Calculated properties

crystal	symmetry	method	result
KNaS (potassium sodium sulfide)	P4/nmm	revPBE0	computed E_g 4.10 eV
Si₅C	P3m1	DFT (PBEsol)	softest optical mode frequency at q = 0 (negative if unstable) 95.52 cm^-1